interstitial vanadium inside the layer in free-standing monolayer 2H-MoS2 by r²SCAN+rVV10 (remark: the same atoms are lower as another defect; not checked against measurements) => formation energy when neutral (from bcc V) 3.47 eV
Mn on S's site in free-standing monolayer 2H-WS2 by HSE06 (remark: a hybrid suits the metal reservoir poorly; a lower bound, as the guest's own compounds aren't counted; not checked against measurements) => formation energy when neutral (W-rich, with Mn from α-Mn) 1.55 eV, formation energy when neutral (S-rich, with Mn from α-Mn) 2.92 eV
Nb on W's site beside N on Se's site in free-standing monolayer 2H-WSe2 by rev-vdW-DF2 (remark: not checked against measurements) => formation energy when neutral (from bcc Nb, N2 gas, bcc W and solid Se) -0.02 eV